DFT results

[DFT-PBEsol] HfRhNiCu in Pmmm, +1.6% biaxial strain in the (001) plane: lowest optical phonon frequency at Γ (imaginary shown as negative) = 131.1 cm-1
[PET-OMAD-S (machine-learned potential)] TiNbRu₂ in #123, +2.4% shear strain between [100] and [001]: lowest optical phonon frequency at Γ (imaginary shown as negative) = 123.8 cm-1
[DFT-PBEsol] ordered Ta₀.₅Nb₀.₅Mo in #12: lowest optical phonon frequency at Γ (imaginary shown as negative) = 150.7 cm-1, electron-phonon coupling strength λ = 0.304, conduction-electron mean free path at 300 K = 14.02 nm
[DFT-PBEsol] Cs₃AuBr₂ in #139, on the lattice of Cs3AuI2: lowest optical phonon frequency at Γ (imaginary shown as negative) = 19.93 cm-1
[DFT-PBEsol] ordered Sc₀.₂₅Ga₀.₂₅Al₀.₅N in #65, at 12 GPa: lowest optical phonon frequency at Γ (imaginary shown as negative) = 198.1 cm-1, average lattice thermal conductivity at 300 K = 24.59 W/m·K, average lattice thermal conductivity of the isotopically pure crystal at 300 K = 24.78 W/m·K
[DFT (r2SCAN)] V₄Cr in #166, +1.5% shear strain between [11-20] and [0001]: lowest optical phonon frequency at Γ (imaginary shown as negative) = 214.8 cm-1
[DFT-PBEsol] Na2PdH6 in Fm-3m, +3% uniaxial strain along [001], other dimensions held: lowest optical phonon frequency at Γ (imaginary shown as negative) = 131.0 cm-1, mean high-frequency relative permittivity = 3.563, zero-frequency electronic refractive index (directional average) = 1.888, birefringence (ne − no) = -0.003
[DFT-PBEsol] Au₂ZnGa₂ in #164, on the lattice of Pt2ZnGa2: lowest optical phonon frequency at Γ (imaginary shown as negative) = 51.07 cm-1